Calculated properties

r2SCAN with HSE06 band edges run on HfZrO4 (Cmmm, no. 65), interstitial Co atom (remark: a lower state may be missing; such peaks were too low in GaN) finished: emission peak if radiative (hole capture at charge +1) = 1.85 eV
r2SCAN with HSE06 band edges run on MgZnO2 (Pmc21, no. 26), interstitial Ag atom, atomically ordered alloy (remark: a lower state may be missing; an unsure finite-size correction; such peaks were too low in GaN) finished: emission peak if radiative (electron capture at charge +2) = 2.41 eV